Simulation summary

According to PBEsol+DMFT at 600 K, CoLa3O6 in Cmc21, #36 (double counting: following, kelvin: 600) has an average long-lived magnetic moment of the Co atoms from DMFT of 3.7 μ_B.